Calculated properties

According to r²SCAN on HSE06 geometries, the F_O–Zr_Y complex in C-type yttrium(III) oxide (charge +1, spin 1/2, on the Y site with 6 O at a mean 2.28 Å, about C1 symmetry, nucleus: Y with 6 O at 2.25 to 2.34 Å, 3.48 Å from the atom with the most spin) (remark: hardly checked against measurements for such a metal; the isotropic part lacks core polarization) has an A_iso(⁸⁹Y) of -7.91 MHz and an axial component b of the ⁸⁹Y hyperfine tensor (where A∥ = a + 2b) of -0.32 MHz.